Crystal & Space group & System & Theory & Remark & Result \\
\hline
Ba2Ir3O9 & I23 & H substituting for O (site 2 of 2), 1 in 18 & DFT (LDA) & - & density of states within about 0.4 eV of the Fermi energy 0.502 states/eV per atom \\
AsPSe3 & C2/m & - & M05 & - & theoretical band gap Eg 2.1 eV \\
Mg2NiSi & P63/mmc & - & PET-OMat-S (machine-learned potential) & - & atomic volume 16 Å³ per atom \\
CaRh3O4 & Pm-3n & neutral Ca_Rh, 32-atom host supercell & DFT (r2SCAN) & - & avg. 1NN radial relaxation around the defect (+ outward, − inward) 0.133 Å; max. displacement of host atoms 0.133 Å \\
Ru3Rh & Imm2 & (100) facet, 6.7 Å thick film & hybrid DFT (HSE06) & - & theoretical band gap Eg 0.0 eV \\
VNi6Ge6 & P6/mmm & (10-11) facet, 3.8 Å thick film & DFT-PBEsol & - & work function Φ 4.7 eV \\
Rh2Au3Zn4 & P-3m1 & (10-10) facet, 11.1 Å thick film & DFT (r2SCAN) & - & work function Φ 4.7 eV \\
Pd2Cd5In & P3m1 & - & DFT-PBEsol & - & density of states within about 0.4 eV of the Fermi energy 0.305 states/eV per atom \\
In4P2AsSb & P3m1 & neutral Sb_In (next to 1 As and 3 Sb), 32-atom supercell, referenced to the pure elements & MS0 & doubtful: it includes the strain energy of another functional's geometry & defect formation enthalpy ΔHf 1.4 eV \\
LaTi2Ir2 & I4/mmm & neutral Ti vacancy, 25-atom cell & BEEF-vdW & - & density of states within about 0.4 eV of the Fermi energy 0.931 states/eV per atom \\
MgBeSe2 & I-42d & - & SevenNet-l3i5+D3(BJ) (machine-learned potential) & - & elastic stiffness constant C44 35.71 GPa; Poisson's ratio (Hill) 0.323; speed of sound (longitudinal, polycrystalline) 5.070 km/s; vt (polycrystal) 2.593 km/s; θD^el 314.2 K \\
CoNiSi & Pnma & Mo substituting for Co, 12.5% Mo & hybrid DFT (HSE06) & - & density of states within about 0.4 eV of the Fermi energy 0.476 states/eV per atom \\